DFT results

1. Sn2Te5 in No. 12: DFT-r2SCAN enthalpy of formation -0.1 eV/atom
2. ZnMn3Te4 in R3m: DFT (LDA) (remark: not the ground state) magnetic moment 1.8 μB per atom
3. CoPdAu2In in No. 156: PBEsol+SOC (remark: not the ground state) magnetic moment 0.4 μB per atom
4. HfZr3Ge4 in Cm: DFT-r2SCAN enthalpy of formation -0.8 eV/atom
5. ScZn2 in No. 189: BEEF-vdW cell volume per atom 18 Å³ per atom
6. LuScTa2O8 in No. 5: WC (remark: doubtful) electron effective mass 1.44 m0
7. In4GaAs4P in No. 44: DFT-HSE06 theoretical Eg 0.6 eV
8. Cd3Hg2Zn2Te7 in No. 160: PET-OMat-S (machine-learned potential) Hill-averaged shear modulus GH 15.13 GPa, modulus of elasticity (Hill average) 39.76 GPa, elastic tensor component C11 58.30 GPa, elastic tensor component C12 24.50 GPa, elastic tensor component C13 22.16 GPa, elastic tensor component C33 66.48 GPa
9. NaTlTe2 in No. 187: DFT-PBEsol enthalpy of formation -0.4 eV/atom
10. MgCdZn2Te2S2 in No. 3: DFT-r2SCAN εs 9
11. RbSc2Cl7 in No. 65: DFT-PBEsol cell volume per atom 26 Å³ per atom
12. Mg2CdZnTe4 in No. 8, uniaxial [010] strain of +0.75%: DFT-r2SCAN energy difference ΔE with respect to the unstrained lattice 0.247 meV atom⁻¹, applied uniaxial stress (σ > 0 for tension) 0.318 GPa
13. LaPdZnSi2 in No. 119: DFT-r2SCAN theoretical Eg 0.0 eV
14. Pb7Se2Te5 in No. 12: vdW-DF3-opt1 (remark: doubtful: it includes the strain energy of another functional's geometry) enthalpy of formation -0.4 eV/atom
15. NbTi2C2N in No. 156: MACE-MPA-0 (machine-learned potential) elastic tensor component C44 205.3 GPa, Poisson's ratio (Voigt–Reuss–Hill average) 0.237, longitudinal wave speed cL in a polycrystal 9.370 km s⁻¹, vt (polycrystal) 5.499 km s⁻¹, Debye temperature from elastic wave velocities 831.7 K
16. Ca2MgVO4 in Cmmm: DFT-PBEsol (remark: not the ground state) bulk modulus B 139 GPa
17. AuAt in No. 216: DFT-HSE06 enthalpy of formation -0.2 eV/atom
18. Rb2PdH2 in No. 139: DFT-r2SCAN cell volume per atom 24 Å³ per atom
19. Pt2AlGa in P4/mmm: vdW-DF3-opt2 cell volume per atom 15 Å³ per atom
20. SrYZn2Ga2 in No. 164: SevenNet-l3i5 (machine-learned potential) (remark: without LO-TO splitting) highest Γ-point phonon frequency 182 1/cm
21. Rb2PtF4Cl2 in I4/mmm: DFT-PBEsol (remark: without LO-TO splitting) highest Γ-point phonon frequency 557 1/cm
22. RuCu2Al3 in P4/mmm: MS1 D(E) averaged from about 0.2 eV below to about 0.2 eV above EF 0.185 states/eV per atom
23. Ti2NbW3N6 in No. 146: DFT-PBEsol resistivity ρ at 300 K 19 μΩ-cm
24. Mg2Cu in P63/mmc: DFT (LDA) theoretical Eg 0.0 eV [experiment: Mg2Cu (Fddd): band gap = 0 eV (metallic, no gap)]